Calculated properties

Within r²SCAN, rhombohedral Be2 Cd1 Te5 Zn2 in #160 is found to have a formation enthalpy of -0.47 eV per atom.